InGaZnO4 (amorphous, low density, 4.75 g/cm³), Zn atom (bonded to 4 O at 1.89 to 2.09 Å), defect-free, melt-quenched sample 7 | HSE06 on r2SCAN geometries (remark: such values missed their lab check; a learned potential made the glass) | quadrupole coupling C_Q of ⁶⁷Zn 24.8 MHz
amorphous In-Ga-Zn oxide (In:Ga:Zn = 1:1:2), Zn atom (bonded to 4 O at 1.87 to 2.15 Å), defect-free, quenched sample 2 | r2SCAN (remark: such values missed their lab check; a learned potential made the glass) | quadrupole coupling C_Q of ⁶⁷Zn -29.2 MHz | field-gradient asymmetry η 0.81
In-Ga-Zn oxide (amorphous, 1:1:4 metal atomic ratio), Zn atom (bonded to 5 O; to 4 O without the defect; 3.88 Å from the defect) at interstitial H (charge -1; as H on metal; nearest metals Zn at 1.6 Å, Zn at 1.9 Å, Zn at 2.6 Å, Zn at 2.8 Å and Zn at 2.9 Å) | LAK on r2SCAN geometries (remark: such values missed their lab check; a learned potential made the glass; usually not the lowest form at this charge; includes a lasting rearrangement of the glass) | quadrupole coupling C_Q of ⁶⁷Zn -13.6 MHz
amorphous ternary oxide containing indium and zinc in a mole ratio of 1 to 3, Zn atom (bonded to 4 O; 3.12 Å from the defect) at an O vacancy holding one H (charge -1; as H on metal; the missing O was bonded to 1 In and 3 Zn; nearest metals Zn at 2.0 Å, Zn at 2.1 Å, Zn at 2.4 Å, In at 2.5 Å and Zn at 3.1 Å) | HSE06 on r2SCAN geometries (remark: such values missed their lab check; a learned potential made the glass; it may ionize in a larger cell; metals trap two of the electrons, and in HSE06 such forms are almost never as stable as charge +1; includes a lasting rearrangement of the glass; the sign means little, as η is near 1) | quadrupole coupling C_Q of ⁶⁷Zn -17.4 MHz
In-Ga-Zn oxide (amorphous, 1:3:6 metal atomic ratio), Zn atom (bonded to 4 O; 3.45 Å from the defect) at an O vacancy holding one H (charge -1; as H on metal; the missing O was bonded to 1 Ga and 3 Zn; nearest metals Ga at 1.8 Å, Zn at 1.9 Å, Zn at 2.2 Å, Zn at 2.6 Å and Zn at 3.3 Å) | HSE06 on r2SCAN geometries (remark: such values missed their lab check; a learned potential made the glass; metals trap two of the electrons, and in HSE06 such forms are almost never as stable as charge +1) | quadrupole coupling C_Q of ⁶⁷Zn 48.2 MHz
In-Ga-Zn oxide (amorphous, 5:1:6 metal atomic ratio), Zn atom (bonded to 4 O and 1 H; to 5 O without the defect; 1.87 Å from the defect) at interstitial H (charge -1; as H on metal; nearest metals In at 1.9 Å, Zn at 1.9 Å, Zn at 2.4 Å, In at 2.5 Å and Ga at 3.2 Å) | HSE06 on r2SCAN geometries (remark: such values missed their lab check; a learned potential made the glass; usually not the lowest form at this charge) | quadrupole coupling C_Q of ⁶⁷Zn -22.0 MHz